Simulation summary

At the r²SCAN level, a (0001) slab of Cu2Sn3 (#194) (12.6 Å thin film) shows a mean nearest-neighbor separation of 2.635 Å, a z_max − z_min of the slab's atomic positions of 10.87 Å and a minimum distance between any two atoms of 2.528 Å.
According to r²SCAN, a (110) slab of Zr2NbBi (#123) (15.5 Å thin film) has a mean nearest-neighbor separation of 2.972 Å, a z_max − z_min of the slab's atomic positions of 13.98 Å and a minimum distance between any two atoms of 2.841 Å.